| Crystal | Space group | Case | Theory | Result |
|---|---|---|---|---|
| InAg₂Te₃ | Cc | - | r2SCAN+rVV10 | formation enthalpy -0.2 eV per atom |
| CuSrO₂ | Cmcm | - | r2SCAN meta-GGA | largest atomic magnetic moment 0.50 Bohr magnetons; magnetization 0.00 T; FM stabilisation energy against the most favourable competing order -87 meV per magnetic atom |
| W₂Ag₂O₇ | P-1 | - | HSE06 hybrid DFT | calculated energy gap 3.7 eV |
| SnTa2O6 | C2/c | (100) surface | r2SCAN meta-GGA | surface energy per unit area 0.5 J m-2 |
| AgAsO₃ | R-3 | - | HSE06 hybrid DFT | HSE06 conduction-band complexity factor 1; smallest principal electron effective mass (HSE06) 0.29 m₀; HSE06 electron effective mass along the heaviest direction 0.31 m₀; assured n-type complexity factor calculated with the HSE06 hybrid functional 1; assured m*_DOS,e (HSE06) 0.30 m₀; minimum direct CB1–CB2 splitting near the CBM (HSE06, up to 5 eV) 3.85 eV |
| alpha-Sr2VO4 | I4/mmm | (001) surface, on: anion, u: V 3 | r2SCAN+U with 3 eV on V | anion-site hydrogen adsorption energy ΔE_ads -0.56 eV |
| Sr₃B₂S₆ | R-3c | - | r2SCAN+U, at the ground state's structure | Ce(III) 5d level depth below E_C (est.) 0.74 eV |
| Ni₄La₃Si₄ | Immm | - | DFT (PBEsol) | magnetic moment 0.0 μB/atom |
| K3AuSn4 | Pmmn | - | r2SCAN meta-GGA | formation enthalpy -0.4 eV per atom |
| Al₈In₃LuP₁₂ | P1 | - | r2SCAN meta-GGA | density ρ 3.43 g/cc; ΔE vs. competing phases 71 meV atom⁻¹; cohesive energy 4.05 eV per atom |
| Ti₃La₄O₁₂ | R-3 | face: (0 0 1), rich: O | r2SCAN meta-GGA | γ_(001) (most stable termination, O-rich limit) 0.92 J m-2 |
| Ta₂YN₄ | Cmcm | dilute-limit Zn incorporation | r2SCAN meta-GGA | zinc heat of solution 0.89 eV; solution energy of Zn at the solubility limit 0.89 eV; relaxation volume of the Zn solute 0.4 Å³ |
| CoAsS | P213 | - | r2SCAN meta-GGA | formation enthalpy -0.5 eV per atom |
| Fe4Ir3 | C2/m | - | r2SCAN meta-GGA | atomic volume 13 A^3/atom |
| Bi₂In₅Te (100) surface | I4/mcm | - | r2SCAN+rVV10 | surface energy per unit area 0.5 J m-2 |
| Cu₄NdSi₂ | Cmmm | - | r2SCAN, from the Fermi surface | ⟨ħω_p⟩ 5.99 eV |
| MoMg₂O₄ (110) surface | P4₁22 | - | r2SCAN+U | ionization potential 4.3 eV |
| Al₂ZnNb (111) surface | P4/mmm | - | r2SCAN meta-GGA | surface energy per unit area 1.3 J m-2 |
| Nb₃N₂ | C2/m | - | r2SCAN meta-GGA | formation enthalpy -1.0 eV per atom |
| Al₅CoFe₄ (105) surface | P4/mmm | - | RPBE | RPBE ΔE_ads(*O) -1.10 eV; RPBE ΔE_ads(*N) -0.85 eV; difference in energy of adsorption (N minus O) at the GGA-RPBE level 0.255 eV |
| BaTi6O13 | P-1 | - | r2SCAN, for its lowest face | surface energy 0.75 J m-2; ionization potential of the surface 7.37 eV |
| BiGaV₆ | Pm-3 | - | r2SCAN meta-GGA | density ρ 7.89 g/cc; ΔE vs. competing phases 101 meV atom⁻¹; cohesive energy 4.20 eV per atom; electronic density of states at the Fermi level N(E_F) 0.20 per eV per atom |
| ordered Hf₀.₂₅Zr₀.₇₅O₂ (112) surface | P-1 | - | r2SCAN meta-GGA | electron affinity χ from a semilocal functional 2.92 eV; semilocal IP 7.15 eV |
| La4Bi2O9 | P1 | - | r2SCAN meta-GGA | calculated E_g^dir 3.07 eV |